Simulation summary

At the RS-DDH level, Sc substituting for Zn in ZnTe (P6422) (1 in 12) (remark: doubtful) shows a total magnetization of the cell of 0.500 Bohr magnetons and a largest local magnetic moment (spin contribution) of 0.216 Bohr magnetons.
According to r2SCAN+D3(BJ), Sn substituting for Ga (SnGa) in a sheet of GaRhSe<sub>3</sub> (1-in-4 replacement) (remark: doubtful) has a total magnetization of the cell of 0.333 Bohr magnetons and a largest local magnetic moment (spin contribution) of 0.070 Bohr magnetons.
At the DFT (PBEsol) level, Mo substituting for vanadium (Mo<sub>V</sub>) in VAg<sub>3</sub>Te<sub>4</sub> (Pmn2<sub>1</sub>, No. 31) (1-in-4 replacement) shows a total magnetization of the cell of 0.997 Bohr magnetons and a largest local magnetic moment (spin contribution) of 0.366 Bohr magnetons.
According to HSE06 hybrid DFT, a neutral Ba-site vacancy (VBa) in RuZrBa<sub>2</sub>O<sub>6</sub> (Fm-3m, No. 225) (supercell size: 30 atoms) has a total magnetization of the cell of 8 Bohr magnetons and a largest local magnetic moment (spin contribution) of 1.704 Bohr magnetons.
According to TM, a neutral Mg-site vacancy (VMg) in Al<sub>3</sub>CrMg<sub>2</sub>S<sub>8</sub> (R-3m, No. 166) (supercell size: 28 atoms) has a total magnetization of the cell of 4 Bohr magnetons and a largest local magnetic moment (spin contribution) of 2.850 Bohr magnetons.
At the LDA+U level, Bi substituting for Gd in hexagonal Gd2O3 (P-3m1) (1 in 12) shows a total magnetization of the cell of 77 Bohr magnetons and a largest local magnetic moment (spin contribution) of 6.860 Bohr magnetons.
At the DFT (PBEsol) level, a neutral Ta-site vacancy (VTa) in TaZrScO<sub>6</sub> (P4<sub>2</sub>nm, No. 102) (supercell size: 36 atoms) shows a total magnetization of the cell of 5 Bohr magnetons and a largest local magnetic moment (spin contribution) of 0.953 Bohr magnetons.
At the TM level, a neutral Mn-site vacancy (VMn) in Sn<sub>2</sub>Mn<sub>3</sub>S<sub>2</sub> (R-3m, No. 166) (supercell size: 28 atoms) shows a total magnetization of the cell of 21 Bohr magnetons and a largest local magnetic moment (spin contribution) of 2.137 Bohr magnetons.
At the SCAN+rVV10 level, a neutral Ga-site vacancy (VGa) (site 2 of 3) in ordered Ga<sub>0.75</sub>Al<sub>0.25</sub>P<sub>0.75</sub>As<sub>0.25</sub> (Pmm2, No. 25) (supercell size: 32 atoms) (remark: doubtful: the moment doesn't fit the electron count, so bands are partly filled on this k-mesh) shows a total magnetization of the cell of 1.667 Bohr magnetons and a largest local magnetic moment (spin contribution) of 0.274 Bohr magnetons.
According to r2SCAN meta-GGA, I substituting for Se (ISe) (site 3 of 4) in ordered Mg<sub>0.125</sub>Zn<sub>0.875</sub>S<sub>0.5</sub>Se<sub>0.5</sub> (P3m1, No. 156) (25% I substitution) has a total magnetization of the cell of 0.959 Bohr magnetons and a largest local magnetic moment (spin contribution) of 0.251 Bohr magnetons.
At the LAK level, a neutral P-site vacancy (VP) (site 1 of 3) in In<sub>6</sub>P<sub>5</sub>As (Pmm2, No. 25) (supercell size: 24 atoms) (remark: doubtful: the moment doesn't fit the electron count, so bands are partly filled on this k-mesh) shows a total magnetization of the cell of 0.889 Bohr magnetons and a largest local magnetic moment (spin contribution) of 0.139 Bohr magnetons.
According to OFR2, Re substituting for Ca (ReCa) in triclinic CaGe<sub>2</sub>O<sub>5</sub> (1-in-4 replacement) has a total magnetization of the cell of 3.074 Bohr magnetons and a largest local magnetic moment (spin contribution) of 2.613 Bohr magnetons.
At the DFT (PBEsol) level, Fe substituting for Ir (FeIr) (site 1 of 2) in Ir<sub>2</sub>SrP<sub>2</sub> (P3<sub>2</sub>, No. 145) (1-in-18 replacement) (remark: doubtful) shows a total magnetization of the cell of 0.413 Bohr magnetons and a largest local magnetic moment (spin contribution) of 0.177 Bohr magnetons.
At the r2SCAN+rVV10 level, Fe substituting for Si (FeSi) in Ag<sub>2</sub>BeSiTe<sub>4</sub> (I-4, No. 82) (1-in-4 replacement) shows a total magnetization of the cell of 4 Bohr magnetons and a largest local magnetic moment (spin contribution) of 3.470 Bohr magnetons.
According to DFT (PBEsol), Cu substituting for Zn (site 1 of 2) in CdHgZnSe3 (P3m1) (1 in 6) (remark: doubtful: the moment doesn't fit the electron count, so bands are partly filled on this k-mesh) has a total magnetization of the cell of 0.709 Bohr magnetons and a largest local magnetic moment (spin contribution) of 0.165 Bohr magnetons.
At the DFT (PBEsol) level, a neutral La-site vacancy (VLa) (site 2 of 3) in LuY<sub>2</sub>La<sub>3</sub>O<sub>9</sub> (P3m1, No. 156) (supercell size: 30 atoms) (remark: doubtful: the moment doesn't fit the electron count, so bands are partly filled on this k-mesh) shows a total magnetization of the cell of 2.886 Bohr magnetons and a largest local magnetic moment (spin contribution) of 0.317 Bohr magnetons.